Crystal; Symmetry; Case; Method; Remark; Result
beta-Co2P2O7; -; substitutional Zn on the Co site (Zn(Co)), substitution level 1/6; DFT-PBEsol; -; "net magnetic moment of the simulation cell (spin only) 15 μB; maximum local spin moment 2.576 μB"
Hf5S2Se6Te2; #156; -; rVV10; -; DOS near E_F (about ±0.4 eV) 0.221 states/eV per atom
Hf2S3Te; C2/m; sheet, 2 layers; HSE06+D3; -; calculated energy gap 0.56 eV
In2Au2Sn; #11; (010)-oriented surface, 9.4 Å thick layer; DFT-HSE06; -; calculated energy gap 0.00 eV
Ag5SF4; I4/m; (110) surface, 11.0 Å film; DFT-PBEsol; -; "average nearest-neighbor distance 2.217 Å; film thickness t from the outermost nuclear positions 10.33 Å; smallest interatomic separation 2.074 Å"
Mg3Sc9O2; #164; substitutional Ni on the Mg site (Ni(Mg)) (site 1 of 2), substitution level 1/6; DFT-HSE06; -; ΔE_sub -0.19 eV
Hf3ZrNi4Ge4; #6; -; DFT-r2SCAN; -; "average distance d_avg from Hf to the 16 nearest atoms 3.026 Å; average distance d_avg from Zr to the 16 nearest atoms 3.035 Å"
MgFeF4; C2/c; (001) surface, 7.1 Å film; BEEF-vdW; -; maximum local spin moment 3.652 μB
SrBeSbH; #156; (11-20)-oriented surface, 4.2 Å thick layer; HISS+SOC; -; calculated energy gap 2.09 eV
MgCdZn2Te4; #6; substitutional As on the Te site (As(Te)) (next to 1 Cd, 2 Mg and 1 Zn), x_As = 6.25%; optPBE-vdW; -; "calculated max. energy gap near E_F 0.995 eV; calculated electronic gap between occupied and empty levels 0.000 eV"
Be12Au; I4/mmm; Pd substituting for Au, 1 in 4; r2SCAN+SOC; -; DOS near E_F (about ±0.4 eV) 0.205 states/eV per atom
CsKAgSb; #11; substitutional Si on the Sb site (Si(Sb)), substitution level 1/8; SevenNet-l3i5 (machine-learned potential); doubtful: it relaxed to a cell whose proportions differ from the given one's by over 8%; ΔE_sub 1.99 eV
Zn2OS; #122; (110)-oriented surface, 7.0 Å thick layer; DFT-HSE06; -; conduction band minimum below the vacuum level 3.70 eV
In4NPAs2; P-42m; Si substituting for As, 1 in 8; DFT-HSE06; -; DOS near E_F (about ±0.4 eV) 0.129 states/eV per atom
PtNiAgAl3; #156; -; DFT-r2SCAN; -; DOS near E_F (about ±0.4 eV) 0.339 states/eV per atom
Zr5C4N; #71; neutral N on the C site (N(C)) (site 1 of 2), 30 atoms per supercell, pure elements as reference; DFT-r2SCAN; -; energy of formation -1.96 eV